Calculated properties

| Compound | Space group | System | Theory | Result |
|---|---|---|---|---|
| tetragonal Fe2CrCSn | P4/mmm, no. 123 | neutral Cr-on-Sn antisite, pure-element reservoirs, 30-atom supercell | PET-OMat-S (machine-learned potential) | E_form 0.4 eV |
| AlB2-type TaB2 | P6/mmm | Sb substituting for Ta, 6.25% Sb | hybrid DFT (HSE06) | electronic density of states near the Fermi level (within about 0.4 eV) 0.276 states/eV per atom |